Computed values

crystal & space group & functional & calculated band-gap energy [eV] & measured \\
\hline
C$_{15}$H$_{15}$N$_{3}$O$_{5}$Zn & P$\bar{1}$ & HSE06 & 4.00 & - \\
Ba3Mn2ScO9 & P63/mmc & HSE06 & 0.21 & - \\
Rh$_{2}$GeAs & Pmn2$_{1}$ & r2SCAN & 0.00 & - \\
NiC$_{8}$H$_{12}$S$_{4}$ & P$\bar{1}$ & HSE06 & 0.64 & - \\
LiCe$_{2}$CuO$_{2}$Te$_{2}$ & P$\bar{4}$m2 & HSE06 & 2.57 & - \\
Ta$_{2}$MoSe$_{6}$ & C2/m & HSE06 & 0.00 & - \\
Ca$_{3}$V$_{2}$O$_{7}$ & Cm & HSE06 & 2.07 & - \\
CsTi(C$_{2}$O$_{4}$)$_{2}$·5H$_{2}$O & P2$_{1}$/m & r2SCAN+U+rVV10 & 2.02 & - \\
C$_{18}$H$_{16}$CuNa$_{2}$O$_{16}$ & P$\bar{1}$ & HSE06 & 3.63 & - \\
LuSeCl & Pmmn & HSE06 & 3.06 & - \\
Bi$_{5}$FeTi$_{3}$O$_{15}$ & P2$_{1}$ & r2SCAN+U & 2.55 & Bi5FeTi3O15 (Aurivillius, Cmc21): optical gap 3.3 eV (298 K, direct allowed transition, approximate, polycrystalline film, optical) \\
Ce1 Cl4 I2 K2 & C2/m, #12 & HSE06 & 2.20 & - \\
Na$_{2}$O$_{2}$·8H$_{2}$O & C2/c & r2SCAN+rVV10 & 4.31 & - \\
Ba$_{2}$Pd$_{6}$P$_{3}$ & P$\bar{6}$2m & r2SCAN & 0.00 & - \\
Ag$_{3}$TcBr$_{2}$F$_{6}$ & C2/m & HSE06 & 0.00 & - \\
CuNb$_{4}$Se$_{8}$ & C2/m & r2SCAN+rVV10 & 0.00 & - \\
Rb$_{2}$CuZn$_{3}$F$_{12}$ & P2$_{1}$/m & HSE06 & 0.00 & - \\
Pt$_{2}$NbGe & Pmma & r2SCAN & 0.00 & - \\
MnPaNSe$_{2}$ & P4/nmm & HSE06 & 0.00 & - \\
AgBi$_{2}$F$_{8}$ & C2/m & HSE06 & 2.14 & - \\
Li$_{4}$ZnH$_{6}$ & Cc & HSE06 & 5.18 & - \\
HfNiIrIn & F$\bar{4}$3m & r2SCAN & 0.00 & - \\
Ca$_{2}$RuAl$_{3}$ & P6$_{3}$/mmc & r2SCAN & 0.00 & - \\
BaPdThTe$_{3}$ & Cmcm & r2SCAN+rVV10 & 0.55 & - \\
Na3I2Br & I4/mmm & HSE06 & 4.82 & - \\
Sr$_{4}$MnPdO$_{8}$ & Cmmm & HSE06 & 0.37 & - \\
K$_{4}$Na$_{2}$Si$_{6}$O$_{15}$ & C2/c & HSE06 & 5.99 & - \\
C$_{14}$H$_{14}$F$_{3}$NO$_{3}$ & P$\bar{1}$ & HSE06 & 2.84 & - \\
Ni3(BO3)2 & Pnnm & HSE06 & 4.90 & - \\
K$_{3}$Gd(PO$_{4}$)$_{2}$ & P2$_{1}$/m & HSE06 & 6.81 & - \\
Rb$_{2}$Tl$_{2}$Te$_{2}$Se & C2/m & HSE06 & 0.00 & - \\
Ba$_{2}$Gd$_{2}$Si$_{4}$O$_{13}$ & C2/c & HSE06 & 6.65 & - \\